First-principles data

rev-vdW-DF2 gives solid Zn2(C9H20N3)2(hmds)2 (C9H20N3 has SMILES CCN(CC)C(=[N-])N(CC)CC) (molecular solid, space group: P-1, formula units per primitive cell: 2) a ⟨Zn–N⟩ of 1.951 angstrom, a shortest non-bonded C...H distance between molecules of 2.70 angstrom, a shortest intermolecular d(H···H) of 2.14 angstrom and a shortest intermolecular d(C···C) of 3.60 angstrom.